MACE-MPA-0 (machine-learned potential) gives Sb substituting for Bi in Ag2SnBiTe4 (P2/m) (1 in 4) a substitution energy of 0.27 eV.